First-principles data

crystal  symmetry  system  functional  remark  DFT-RPBE CH3 adsorption energy [eV]
TaMn2 Laves phase (10-10) surface  -  slab: large  RPBE  -  0.01
HoAl2Si2 (0001) surface  P-3m1  slab: large  RPBE  -  0.15
Tb4Zn5Ge6  Cmc21  -  RPBE  -  0.23
Heusler Co2FeSn (110) surface  Fm-3m  slab: large  RPBE  -  0.73
La2Pt7Al12  P-6  -  RPBE  +0.36 eV on another face  0.15
LaNi2GeSb  P4/nmm  -  RPBE  -  0.80
RbPt4Ga4  I4/m  (100) surface  RPBE  relaxed again to a volume 11% larger than its try's  0.81